Computed values

Compound, Space group, Method, Remark, Highest-frequency Γ mode without LO–TO splitting [cm⁻¹]
Al4PAs3, #121, GFN1-xTB (tight binding), without LO-TO splitting, 396
Cs4HgNi3F12, #166, PET-OMat-S (machine-learned potential), without LO-TO splitting, 444
bismuth arsenide, #160, MACE-MPA-0 (machine-learned potential), doubtful: it relaxed to a cell whose proportions differ from the given one's by over 8%; without LO-TO splitting, 158
WMoO4, #8, PBE+D3(BJ), without LO-TO splitting, 710